HSE06 predicts that Y2MoO2 (space group I4/mmm) (remark: not the ground state) has an E_f of -1.88 eV atom⁻¹.

r2SCAN gives Y3LuGa4 (space group No. 8) an E_f of -0.75 eV atom⁻¹.

SCAN+rVV10 predicts that TiSiC2 (space group No. 115) has an E_f of -0.16 eV atom⁻¹.

LAK gives Ca4Te3O (space group No. 221) (remark: doubtful: it includes the strain energy of another functional's geometry) an E_f of -1.68 eV atom⁻¹.

PBEsol predicts that NaO3At (space group No. 161) has an E_f of -1.01 eV atom⁻¹.

MACE-MPA-0 (machine-learned potential) predicts that CaAuAl6 (space group No. 123) has an E_f of -0.28 eV atom⁻¹.

SevenNet-l3i5 (machine-learned potential) predicts that MoTi5C4Si2 (space group No. 156) has an E_f of -0.78 eV atom⁻¹.

MS-PBEl gives FePbF6 (space group No. 225) (remark: doubtful: it includes the strain energy of another functional's geometry) an E_f of -2.01 eV atom⁻¹.

PBEsol gives In2B4As3N3 (space group No. 156) an E_f of -0.14 eV atom⁻¹.

LDA gives Lu2PtPd (space group No. 225) an E_f of -1.08 eV atom⁻¹.

PBEsol predicts that TiZrC (space group No. 166) has an E_f of -0.66 eV atom⁻¹.

r2SCAN predicts that NbNi8 (space group No. 139) has an E_f of -0.10 eV atom⁻¹.

HSE06 predicts that Ba5In (space group P4/mmm) has an E_f of -0.15 eV atom⁻¹.

HSE06 predicts that Ga3AlAs2Sb2 (space group No. 35) (remark: doubtful: it includes the strain energy of another functional's geometry) has an E_f of -0.35 eV atom⁻¹.

PBEsol gives Mo2Co5NiAl4 (space group No. 139) an E_f of -0.41 eV atom⁻¹.

PET-MAD-S 1.6 (machine-learned potential) predicts that NaBiTe2 (space group No. 166) has an E_f of -0.66 eV atom⁻¹.